Computed values

DFT (r2SCAN) run on NaP₂BiSe₆ in P2₁ (remark: doubtful: it includes the strain energy of another functional's geometry) finished: heat of formation = -0.44 eV per atom
DFT (PBEsol) run on Hf₃ZrSe₈ in Amm2 finished: heat of formation = -1.05 eV per atom
PET-OMAD-S+D3(BJ) (machine-learned potential) run on PbSnSb2 in R3m finished: heat of formation = 0.23 eV per atom
PET-MAD-S 1.6 (machine-learned potential) run on In₂GaPAs₂ in P3m1 finished: heat of formation = -0.37 eV per atom
DFT (PBE) run on PTaO₄ in Cmmm finished: heat of formation = -1.84 eV per atom
DFT (r2SCAN) run on Ge₂Hf₃C₃Sn₂ in R3m (remark: doubtful: it includes the strain energy of another functional's geometry) finished: heat of formation = 0.12 eV per atom
SevenNet-l3i5 (machine-learned potential) run on Ni₈GeSi₇ in R3 finished: heat of formation = -0.40 eV per atom
DFT (PBE) run on In₂GaAlS₆ in R3 (remark: doubtful: it includes the strain energy of another functional's geometry) finished: heat of formation = -0.64 eV per atom